Simulation summary

At the r²SCAN+rVV10 level, a Ru(10-10) contact to monolayer PtS2 (remark: the sheet didn't stay whole) shows a work per unit area to rigidly separate the interface of 4.182 J/m2, a vertical separation d_z at the interface of 1.67 Å, a work function Φ of the contact of 4.841 eV and a shift of the vacuum level caused by the 2D overlayer of 0.756 eV.

At the r²SCAN with HSE06 band edges level, a ZrCu5/ZnO(0001) Schottky contact (remark: this method failed its lab check) shows a Φ_Bn of -0.93 eV and a Φ_Bp of 3.43 eV.

According to r²SCAN+rVV10, fcc Cu(110) on top of β-BaB2O4(11-20) has a shortest nearest-neighbour distance across the interface of 1.97 Å and an interfacial dipole shift of 2.35 eV.

At the r²SCAN+rVV10 level, Pnma ScAlO3(110) on P2/c NiWO4(010) shows a work per unit area to separate the interface into two free surfaces of 1.44 J/m2, a shortest nearest-neighbour distance across the interface of 1.99 Å and an interfacial dipole shift of 0.27 eV.

At the r²SCAN+rVV10 level, TiN(001)/Al-terminated AlB2(0001) (aluminium diboride structure) shows a film–substrate separation of 2.05 Å.

According to r²SCAN+rVV10, orthorhombic BaTiO3(010) on top of monoclinic LaTaO4(100) has a work per unit area to separate the interface into two free surfaces of 1.34 J/m2, a shortest nearest-neighbour distance across the interface of 2.36 Å and an interfacial dipole shift of 0.26 eV.

According to r²SCAN with HSE06 band edges, a Co2Si/ZnSe(001) Schottky contact (remark: this method failed a lab check: a barrier's change between two contacts on one III–V crystal; this method failed a lab check: a barrier's change between two nitrides or other such compounds on Si or Ge) has a Φ_Bn of 1.43 eV and a Φ_Bp of 0.86 eV.

At the r²SCAN level, a NbS/ZnO(0001) Schottky contact shows an interfacial energy γ of 0.15 J/m2.

According to r²SCAN, a VIr3/ZnO(000-1) Schottky contact has an interfacial energy γ of 1.66 J/m2.

According to r²SCAN+rVV10, P4/mmm TiAl(001) on Ia-3 Y2O3(110) (remark: this method failed a lab check: work of separation) has a work per unit area to separate the interface into two free surfaces of 1.87 J/m2.

At the r²SCAN+rVV10 level, Cr(110)/SrVO3(110) (cubic perovskite structure) (remark: the interface didn't stay intact) shows a reversible work per unit area to separate the interface into two free surfaces of 2.65 J/m2, a W_ad (capped at 2γ_metal) of 2.65 J/m2, a wetting angle of 99 deg and a film–substrate separation of 1.23 Å.

At the r²SCAN+rVV10 level, chalcopyrite MgGeP2(100) on top of tetragonal CuBSe2(101) shows a work per unit area to separate the interface into two free surfaces of 0.92 J/m2, a shortest nearest-neighbour distance across the interface of 2.17 Å and an interfacial dipole shift of 0.47 eV.

At the r²SCAN level, crystalline MoNbC2 on amorphous HfSiO4 with 2 O/nm² between them (remark: a learned potential made the glass; this method failed its lab check) shows an effective work function (EWF) of 5.604 eV.

According to r²SCAN with HSE06 band edges, a Ti/AlAs(001) Schottky contact (remark: this method failed a lab check: a barrier's change between two contacts on one III–V crystal; this method failed a lab check: a barrier's change between two nitrides or other such compounds on Si or Ge) has a Φ_Bn of 0.76 eV and a Φ_Bp of 1.23 eV.

According to r²SCAN with HSE06 band edges, a RhO2/H-terminated diamond(110) Schottky contact (remark: this method failed its lab check) has a Φ_Bn of 4.89 eV and a Φ_Bp of 0.41 eV.

At the r²SCAN level, Ga3Ni in contact with a-HfSiO4 (remark: a learned potential made the glass; this method failed a lab check: effective work function on HfO₂) shows an effective work function (EWF) of 4.154 eV.